First-principles data

According to rev-vdW-DF2, the reaction Si$_3$H$_8$* → SiH$_3$SiH$_2$* + SiH$_3$* on Si-terminated tetragonal MoSi$_2$(112) precovered with 5.6 I per nm² (lateral cell area: 1.24 nm²) (remark: this method missed its lab check on clean surfaces' barriers; the barrier may be far too high, as the path may not begin at the reactant's lowest pose; the surface itself rearranges; the layer rearranges into a higher form than its reference, and a lower one may exist; the search may have missed a lower arrangement of the layer; only an estimate, as no saddle converged) has an E$_{TS}$ relative to the gas-phase reactant of 2.09 eV and a ΔE$_{TS}$ relative to the clean surface (gas-phase reference for both) of 2.11 eV.
According to optB88-vdW//rev-vdW-DF2, the reaction H2O2* → OOH* + H* on Mo(110) precovered with 8.9 Cl per nm² (1.12 nm² cell) (remark: the same calculation in rev-vdW-DF2 missed its lab check on clean surfaces' barriers; only an estimate, as no saddle converged; a reactant or product has no intact minimum) has an E$_{TS}$ relative to the gas-phase reactant of 0.82 eV.
At the r2SCAN+rVV10//rev-vdW-DF2 level, the reaction Rh(MeCp)(chd)* → Rh(MeCp)* + chd* on Rh(111) precovered with 7.6 O per nm² (1.57 nm² cell, chd: 1,3-cyclohexadiene) (remark: the same calculation in rev-vdW-DF2 missed its lab check on clean surfaces' barriers; the layer has a lower arrangement that the search missed; the search may have missed a lower arrangement of the layer; any barrier to entering the layer is left out; DFT didn't follow the whole path; the slab's lower magnetic state isn't used) shows an E$_{TS}$ relative to the gas-phase reactant of -0.66 eV.
According to r2SCAN+rVV10//rev-vdW-DF2, Ru(CO)$_4$* → Ru(CO)$_3$* + CO* on Ru(0001) with 7.9 CO/nm² preadsorbed (lateral cell area: 1.02 nm²) (remark: the same calculation in rev-vdW-DF2 missed its lab check on clean surfaces' barriers; only an estimate, as no saddle converged) has an E$_{TS}$ relative to the gas-phase reactant of -3.67 eV.
According to r2SCAN+rVV10//rev-vdW-DF2, the reaction AlH3(N(CH3)3)* → AlH2(N(CH3)3)* + H* on Al/Ir-terminated IrAl(110) precovered with 9.8 F per nm² (lateral cell area: 1.02 nm²) (remark: the same calculation in rev-vdW-DF2 missed its lab check on clean surfaces' barriers; the layer has a lower arrangement that the search missed; the surface itself rearranges; counts from the reactant's rearranged layer; the top may be too high, as its layer is in a higher form than the reactant's; the search may have missed a lower arrangement of the layer; may include a further rebuilding of the surface) has an E$_{TS}$ relative to the gas-phase reactant of -4.99 eV.
At the optB88-vdW//rev-vdW-DF2 level, the reaction Ru(chd)(CO)3* → Ru(cyclo[CH2CHCHCHCHCH])(CO)3* + H* on Al-terminated RuAl(100) precovered with 16.1 H per nm² (1.61 nm² cell, chd: 1,3-cyclohexadiene) (remark: the same calculation in rev-vdW-DF2 missed its lab check on clean surfaces' barriers; any barrier to entering the layer is left out) shows an E$_{TS}$ relative to the gas-phase reactant of -1.01 eV.
At the RPBE//rev-vdW-DF2 level, Al(CH$_3$)$_2$Cl* ⟶ Al(CH$_3$)Cl* + CH$_3$* on Al/Ni-terminated NiAl(110) with an Cl areal density of 7.5 atoms per nm² (lateral cell area: 0.94 nm²) (remark: only an estimate, as no saddle converged) shows an E$_{TS}$ relative to the gas-phase reactant of 2.17 eV and a ΔE$_{TS}$ relative to the clean surface (gas-phase reference for both) of 2.11 eV.
According to r2SCAN+rVV10//rev-vdW-DF2, the reaction Ir(C2H4)2(Cp)* → Ir(cyclo[CCHCHCHCH])(C2H4)2* + H* on Ir(111) precovered with 5.6 CO per nm² (lateral cell area: 1.61 nm²) (remark: the same calculation in rev-vdW-DF2 missed its lab check on clean surfaces' barriers; any barrier to entering the layer is left out) has an E$_{TS}$ relative to the gas-phase reactant of -0.87 eV.